DFT results

gaseous SiH3(vinyl)⁺ (doublet, cation of: vinylsilane) was studied in ωB97X-D3(BJ), where its center-to-ligand d_min(Si–H) equals 1.471 Å, its longest Si(center)–H(ligand) distance equals 1.482 Å, its r(Si-C) (center to ligand) equals 1.943 Å, its C-Si-H bond angle (min.) equals 98 deg, its largest ∠C–Si–H equals 107 deg and its smallest H–Si–H valence angle equals 114 deg.
sphalerite-structure Al0.75Sc0.25N:(Zn,Si) with 2.08 at.% Zn and 2.08 at.% Si relative to all cations (fully relaxed Al34Sc12SiZnN48 supercell, one special quasi-random structure) was studied in HSE06 on r2SCAN+rVV10 geometries (remark: not checked against measurements), where its E_VBM − E_VBM(wurtzite), aligned at the anions equals 0.12 eV and its lowest unoccupied level relative to that of the wurtzite phase, aligned at the anions equals -0.88 eV.
Within r²SCAN, a Zn atom (neighbours O at 1.92, 1.98 and 2.06 Å; H at 1.74 Å; nearest metal Zn at 2.74 Å; 1.74 Å from the defect) at interstitial H (charge -1; as H on metal; nearest metals Zn at 1.7 Å, In at 2.3 Å, In at 2.4 Å, In at 2.5 Å and In at 3.0 Å) in amorphous In-Ga-Zn-O (In:Ga:Zn = 4:1:1) (remark: not checked against measurements; a learned potential made the glass; usually not the lowest form at this charge; includes a lasting rearrangement of the glass; without the cell's charged background, about 0.2 eV higher per unit of positive charge; with the core hole its sign may differ) is found to have an initial-state chemical shift of the Zn 1s binding energy from its mean in the defect-free film of 0.46 eV and an initial-state chemical shift of the Zn 1s XPS binding energy from the same atom's defect-free value of 0.57 eV.
Within ωB97X-D3(BJ), gaseous SiF(OEt)⁻ (doublet, anion of: ethoxofluorosilicon) (remark: the ion is at best metastable) is found to have a charge on the Si atom from Hirshfeld population analysis (HPA) of -0.31 e, a charge on the F atom from Hirshfeld population analysis (HPA) of -0.30 e, a stockholder (Hirshfeld) charge on the EtO ligand of -0.39 e, a Hirshfeld spin density on Si of 0.82, a Hirshfeld spin density on F of 0.06 and a spin population on the ethoxido ligand from Hirshfeld analysis of 0.12.
Al self-diffusion along the Σ9 (221)[1-10] symmetric tilt grain boundary in fcc Al was studied in RPBE (remark: the same calculation in r2SCAN missed its lab check), where its total activation energy for diffusion along [1-10] equals 0.70 eV, its total activation energy for diffusion along [11-4] equals 0.70 eV and its activation energy in the easiest direction minus the bulk value equals -0.55 eV.
calcium monosilicide in No. 63 (off-stoichiometric, +0.2 at.% Si) was studied in RPBE + transition-state theory with r2SCAN vibrations (remark: the same calculation in r2SCAN missed its lab check on diffusion in compounds; a lower path may exist), where its activation energy for net-transport (not tracer) diffusion of Si along the b axis at 300 °C equals 0.88 eV, its log10 D_Si (cm²/s) at 100 °C, ∥ b, net transport, not tracer equals -17.9, its log10 D_Si (cm²/s) at 300 °C, ∥ b, net transport, not tracer equals -13.6 and its log10 D_Si (cm²/s) at 400 °C, ∥ b, net transport, not tracer equals -12.5.
an Pt atom inserted into amorphous Ta4N5 (relaxed from the largest voids, site-averaged) was studied in r²SCAN (remark: a learned potential made the glass), where its Pt Bader charge in the transition state for the lowest-barrier migration hop equals -0.62 e, its Bader volume of Pt at the transition state of the easiest hop equals 21.0 Å³, its magnetic moment of Pt at the saddle point of the lowest-barrier hop equals 0.0 μ_B and its distance between Pt and the closest neighboring atom at the saddle point of the lowest-barrier jump equals 2.18 Å.
Within harmonic transition-state theory on rev-vdW-DF2, cleavage of oxygen from surface-bound MoOBr2, with MoBr2 and O both staying adsorbed, on Mo5Si3(110) terminated by silicon (remark: this method missed its lab check on barriers; the saddle has no imaginary mode on a rigid slab; the barrier may be too low, as DFT didn't follow the whole path) is found to have a log10 of the forward rate constant in s⁻¹ at 200 °C of 11.3, a log10 of the forward rate constant in s⁻¹ at 300 °C of 11.6, a log10 of the forward rate constant in s⁻¹ at 400 °C of 11.9 and a log10 kb (s⁻¹ per site, unit coverages) at 300 °C of 5.3.
Within r2SCAN+rVV10, the reaction BH3(g) → BH2* + H* (dissociative adsorption; BH2 goes to the Ge atom and H to the Si atom) at two bonded surface atoms (bare Si and bare Ge) on otherwise H-terminated Si(110) (slab model with a 1.25 nm² lateral cell) (remark: not checked against measurements) is found to have an adsorption energy before reaction (negative if bound) of -1.64 eV and an energy of reaction, from isolated reactants to product of -1.89 eV.
Cl_N in free-standing monolayer h-BN was studied in rev-vdW-DF2 (remark: such values missed their lab check), where its (2+/+) defect level above the top of the valence band equals -0.89 eV, its vacuum-referenced (+2/+1) charge transition level equals -6.86 eV, its (+/0) defect level above the top of the valence band equals -0.55 eV, its vacuum-referenced (+1/0) charge transition level equals -6.52 eV, its acceptor ionization energy (0/-) equals 4.45 eV and its vacuum-referenced (0/-1) charge transition level equals -1.52 eV.
An In atom (neighbours O at 2.10, 2.12, 2.14 and 2.23 Å; H at 1.81 Å; nearest metal Ga at 3.16 Å; 1.81 Å from the defect) at interstitial H (charge -1; as H on metal; nearest metals In at 1.8 Å, In at 2.1 Å, Zn at 2.9 Å, In at 3.4 Å and In at 3.5 Å) in low-density amorphous InGaZnO4 (5.53 g/cm³) was studied in r²SCAN (remark: not checked against measurements; a learned potential made the glass; usually not the lowest form at this charge; without the cell's charged background, about 0.2 eV higher per unit of positive charge; with the core hole its sign may differ), where its initial-state chemical shift of the In 1s binding energy from its mean in the defect-free film equals 0.08 eV and its initial-state chemical shift of the In 1s XPS binding energy from the same atom's defect-free value equals -0.31 eV.
Within r2SCAN on HSE06 geometries, C_Si–Mg_Si in α-quartz silicon dioxide in No. 154 (charge -1, spin 1/2, about C1 symmetry, nucleus: C with 3 O at 1.21 to 1.32 Å, part of the defect, 2.55 Å from the atom with the most spin) (remark: in a test radical the isotropic part was over 25% off the all-electron value) is found to have a carbon-13 contact hyperfine coupling of -0.26 MHz and an anisotropic ¹³C HFC A_aniso (A∥ = A_iso + 2A_aniso) of 0.91 MHz.